{"formula": "a-InGaZnO4", "case": "Ga atom (with a share of the trapped electrons; neighbours O at 1.81, 1.86 and 1.92 Å; nearest metal In at 2.59 Å; 2.5 Å from the defect) at interstitial H (charge -1; as a hydroxyl; nearest metals Zn at 2.4 Å, Zn at 2.5 Å, Ga at 2.5 Å, Ga at 2.5 Å and In at 2.8 Å)", "xc": "LAK on r2SCAN geometries", "remark": "such values missed their lab check; a learned potential made the glass; metals trap two of the electrons, and in HSE06 such forms are almost never as stable as charge +1; the sign means little, as η is near 1", "gallium-71 quadrupolar coupling C_Q [MHz]": 22.9, "η_Q": 0.84}